Calculated properties

Calculations on MoTaO₅ [C2/c] with r2SCAN+U (remark: the magnetic order is undecided) yield a maximum local magnetic moment of 0.54 Bohr magnetons, a magnetisation μ_0M of 0.14 T and an energy of the lowest non-ferromagnetic order relative to the ferromagnetic state of 0.0 meV per magnetic atom.

With DFT (r2SCAN), we obtain for VScN [P4/nmm] a maximum local magnetic moment of 0.83 Bohr magnetons, a magnetisation μ_0M of 0.10 T, a spin polarization ratio at the Fermi energy (absolute value) of 15 % and an energy of the lowest non-ferromagnetic order relative to the ferromagnetic state of -22 meV per magnetic atom.